Calculated properties

With LAK on r²SCAN geometries, we obtain for an O atom (bonded to 1 Ga and 2 Zn; 2.92 Å from the defect) at interstitial H (charge -1; as H on metal; nearest metals Zn at 1.6 Å, In at 1.8 Å, Zn at 3.0 Å, Ga at 3.2 Å and In at 3.3 Å) in a-InGaZnO4 cooled at a rate of 270 × 10¹² K/s (remark: such values missed their lab check; a learned potential made the glass; usually not the lowest form at this charge; includes a lasting rearrangement of the glass) a quadrupole coupling C_Q of ¹⁷O of -4.26 MHz.